DFT results

amorphous SiO2 with 4.1 Si-CH3 per nm², reaction HfCl4 → HfCl3* + Cl*, 1.45 nm² cell by r2SCAN+rVV10 (remark: an unconfirmed saddle; one patch of a glass that a learned potential made; the slab may have a lower form) → Bader net atomic charge of the reacting Si at the saddle point 3.14 e, Bader net atomic charge of the reacting O at the saddle point -1.54 e, Bader net atomic charge of the reacting Hf at the saddle point 2.48 e, Bader net atomic charge of the reacting Cl at the saddle point -0.70 e
β-Si₃N₄(0001) at surface densities of 6.0 Cl nm⁻² and 6.0 NH nm⁻², etch step (*N)2(*NH)SiCl + H2O(g) → (*N)2(*NH)Si(OH) + HCl(g) (H2O replacing Cl), in-plane cell area of 1.50 nm² by r2SCAN+rVV10 (remark: charges from the smooth valence density) → partial charge (Bader) on the reacting silicon at the transition state 3.04 e, partial charge (Bader) on the reacting chlorine at the transition state -0.71 e, partial charge (Bader) on the reacting oxygen at the transition state -1.43 e, partial charge (Bader) on the reacting hydrogen at the transition state 0.68 e